First-principles data

aqueous YF<sub>2</sub>(H<sub>2</sub>O)-OY(OH)<sub>2</sub>(H<sub>2</sub>O) + HF reaction (Y–O cleavage, Y<sub>2</sub>O<sub>3</sub> cluster model), 3 further explicit waters, etchant at 1 mol/L, a path on which the metal first binds the new group by ωB97M-V/SMD//B3LYP-D4 (remark: this method missed its lab check; includes the metal's uptake of water; the metal may hold too few waters; forms with a further bridge, which can be much lower, were left out) -> electronic energy of the product complex relative to the isolated reactants -164.4 kJ/mol
4H-SiC (P63mc), interstitial Ni, 4H polytype, charge +2, spin 1, about C3v symmetry, nucleus: Ni with 6 C at 2.08 to 2.26 Å and 6 Si at 2.15 to 2.56 Å, part of the defect and with the most spin by HSE06 (remark: transition-metal guests' couplings missed their lab check; the orbital term is left out, and may be large) -> axial nickel-61 hyperfine coupling constant b (convention A∥ = a + 2b) 0.84 MHz
aqueous-phase scission of the Si-O linkage by H<sub>3</sub>PO<sub>4</sub> in the Si(CH<sub>3</sub>)<sub>3</sub>-OH cluster representing a low-κ SiCOH dielectric, 3 further explicit waters, etchant at 1 mol/L, direct path with no adduct by ωB97M-V/SMD//B3LYP-D4 (remark: this method missed its lab check; a structure keeps a stray imaginary mode) -> electronic energy of the transition state relative to the separated reactants (Si-O forms and Si-O breaks) 33.8 kJ/mol
SiGe (space group F-43m) doped with 3.7×10²⁰ cm⁻³ In occupying 1.56% of the Ge sublattice, ordered alloy, periodic array of neutral dopants, at the undoped r2SCAN lattice, no spin-orbit coupling by LAK on r²SCAN geometries (remark: the same calculation in HSE06 missed its lab check) -> optical effective mass m*<sub>opt</sub> (undoped host, rigid bands, same hole concentration) 0.314 mₑ, bare plasma frequency ω<sub>p</sub> of the pristine host under rigid-band p-type doping to the same carrier density 1.27 eV
zinc-blende ZnS(110) with 1 ML of H<sub>2</sub>S (one per surface Zn), one-third dissociated into SH and H, band of the S-H stretch of SH2 bonded to Zn (mixed with the S-H stretch of SH bonded to Zn; the highest in wavenumber of 6 such; one mode per cell), 1.2 nm² cell by r²SCAN+rVV10 -> harmonic frequency ω 2644 1/cm, anharmonic wavenumber estimated from a Morse potential 2539 1/cm, harmonic frequency with H replaced by D 1898 1/cm
a-HfO<sub>2</sub> (6.7 OH/nm²), C atom (bonded to 3 H and N; one of 4 alike) of intact adsorbed SiMe2(NMe2)2, coverage 0.84 per nm² by PBEsol ΔSCF on r²SCAN+rVV10 geometries (remark: its lab check passed, but had no case like this; one small patch, and a learned potential made the glass) -> C 1s binding energy (referenced to the vacuum level of the adsorbate-free surface, calibrated to one measured line) 289.82 eV
P42/nmc HfO<sub>2</sub> containing 6.25 cation% Si and non-compensating O vacancies on 1.56% of the O sublattice, stress-free, one quasi-random Hf30Si2O63 cell by LDA (remark: not checked against measurements; the tetragonal cell is distorted, and is tetragonal only on average) -> ⟨ε<sub>∞</sub>⟩ 5.26
c-silicon, defect pair of an interstitial manganese atom and substitutional boron, charge +1, spin 5/2, about C3v symmetry, nucleus: Si with 4 Si at 2.35 to 2.47 Å and 1 Mn at 2.48 Å, 2.48 Å from the atom with the most spin, mean of 3 alike by HSE06 (remark: the isotropic part lacks core polarization) -> ²⁹Si isotropic hyperfine coupling constant 2.55 MHz, axial component b of the ²⁹Si hyperfine tensor (A∥ = a + 2b) 1.10 MHz